Hafnium-site sodium (NaHf) in monoclinic hafnia [No. 14] (charge -2, spin 1/2, about C1 symmetry, nucleus: Hf with 7 O at 2.03 to 2.31 Å, 2.04 Å from the atom with the most spin) was studied in r²SCAN on HSE06 geometries (remark: this charge is never the stable one), where its Voronoi spin population of the atom equals -0.014 electrons. Within DD-PBE0 on HSE06 geometries, the vacancy–germanium complex (VSi–GeSi) in c-silicon (charge -1, spin 3/2, about C3v symmetry, nucleus: Si with 4 Si at 2.36 to 2.37 Å, 3.94 Å from the atom with the most spin, mean of 6 alike) (remark: the ground state is unsure) is found to have a Voronoi spin population of the atom of 0.034 electrons. The hydrogen–vacancy complex (H_i–V_C) in 3C-silicon carbide (3C polytype, charge 0, spin 1/2, about C2v symmetry, nucleus: Si with 4 C at 1.87 to 1.89 Å, 3.0 Å from the atom with the most spin, mean of 4 alike) was studied in PBEsol on HSE06 geometries (remark: another electronic state than HSE06's), where its Voronoi spin population of the atom equals 0.007 electrons.